According to r²SCAN+U, AgCrF8Fe2O [Pnma, #62] has a bulk modulus of 62 GPa.
At the r²SCAN+U level, Fe5NaO8 [P-3c1, #165] shows a bulk modulus of 120 GPa.
At the r2SCAN level, MgN2W [R3m, #160] shows a bulk modulus of 274 GPa.
At the r2SCAN level, Ni20P6Sc3 [Fm-3m, #225] shows a bulk modulus of 199 GPa.
According to r2SCAN, O7Re2Y2 [Fd-3m, #227] has a bulk modulus of 206 GPa.
At the r2SCAN level, Fe2ScSi2 [Pbcm, #57] shows a bulk modulus of 147 GPa.
According to r²SCAN+rVV10, Ag2At4Cd [I-42m, #121] has a bulk modulus of 18 GPa.
At the r²SCAN+rVV10 level, F6K4Mg2NbO6Os [I4/mmm, #139] shows a bulk modulus of 121 GPa.